{"formula": "clean W(110)", "case": "reaction Al(iBu)3 → Al(iBu)2* + iBu* (Al(iBu)3 = triisobutylaluminium) at a full inhibitor layer of (dimethylamino)trimethylsilane (bound by SiMe3(NMe2) → SiC5H14N* + ½ H2; 2.0 per nm²), less one molecule per cell,, 1.48 nm² supercell, gas pressure 10 Pa", "xc": "transition-state theory on r2SCAN+rVV10", "remark": "not checked against measurements; from a constrained structure, not a true saddle; with estimated vibrations", "activation energy for reaction out of the adsorbed state from the Arrhenius equation at 250 °C [eV]": 0.04, "base-10 logarithm of the Arrhenius A factor for reaction from the adsorbed precursor state in s⁻¹ at 250 °C": 13.1, "lg(k/s⁻¹) for the reaction starting from the adsorbed state, 250 °C": 12.7, "log10 of the back-reaction rate constant in s⁻¹ at 250 °C": 11.4, "log10 of the forward turnover frequency in s⁻¹ at 250 °C, neglecting the reverse reaction": 4.2}
{"formula": "amorphous HfO2 with 6.7 OH per nm²", "case": "reaction O-H* + Mo(cht)(CO)3 → O-Mo(CO)3(cht·H)* (Mo(cht)(CO)3 = tricarbonyl(cycloheptatriene)molybdenum), 1.19 nm² cell", "xc": "optB88-vdW//r2SCAN+rVV10", "remark": "not checked against measurements; one patch of a glass that a learned potential made", "annealed-surface reaction energy, separated reactants to adsorbed products [eV]": -0.67}
{"formula": "bare (100) face of TiN", "case": "reaction RuO4 → RuO3* + O* at a full inhibitor layer of 3-hexyne (bound by hexyne → C6H9* + ½ H2; 2.8 per nm²), less one molecule per cell,, 1.78 nm² supercell, gas pressure 10 Pa", "xc": "transition-state theory on r2SCAN+rVV10", "remark": "not checked against measurements; from a constrained structure, not a true saddle; its electronic state is in doubt; no saddle was found; other bonds change too; with estimated vibrations", "log10(r_net / s⁻¹) per site at 150 °C, competing reactions neglected": 4.3, "log10(r_net / s⁻¹) per site at 250 °C, competing reactions neglected": 4.3, "log10(r_net / s⁻¹) per site at 350 °C, competing reactions neglected": 4.2}
{"formula": "bare Ru(0001)", "case": "reaction [C4H9S]* + TiBr4 → Br* + [C4H9S]TiBr3 at a full inhibitor layer of butanethiol (bound by BuSH → C4H9S* + ½ H2; 5.7 per nm²), less one molecule per cell,, 1.57 nm² cell, gas at 10 Pa", "xc": "transition-state theory on optB88-vdW//r2SCAN+rVV10", "remark": "not checked against measurements; from a constrained structure, not a true saddle; the adsorbed precursor is ionized, so this holds only at about one per cell; the products lie above the transition state; the top may be a constrained point on the way into the layer; with estimated vibrations", "activation energy for reaction out of the adsorbed state from the Arrhenius equation at 400 °C [eV]": 0.90, "lg(k/s⁻¹) for the reaction starting from the adsorbed state, 400 °C": 6.1}
{"formula": "methylated amorphous SiO2 as a model for SiOCH, with 2.8 Si–CH3 nm⁻² and 1.4 OH nm⁻²", "case": "reaction O-H* + Ni(dmap)2 → O-Ni(dmap)* + Hdmap (Ni(dmap)2 = bis(1-dimethylamino-2-propoxo)nickel), 1.45 nm² surface unit cell", "xc": "r2SCAN+rVV10", "remark": "not checked against measurements; one patch of a glass that a learned potential made; the slab may have a lower form", "reaction energy from the separated reactants to the adsorbed products [eV]": -1.14, "E(separated products) − E(separated reactants) [eV]": 0.22, "byproduct desorption energy, E_des [eV]": 1.36}
{"formula": "clean Cu(110)", "case": "HfCl4 adsorbed on a full inhibitor layer of butanethiol (bound by BuSH → C4H9S* + ½ H2; 5.6 per nm²), less one molecule per cell,, 1.08 nm² surface unit cell", "xc": "transition-state theory on rev-vdW-DF2//r2SCAN+rVV10", "remark": "not checked against measurements; with estimated vibrations", "log10 of the first-order rate constant for molecular desorption in s⁻¹ at 150 °C": 12.9}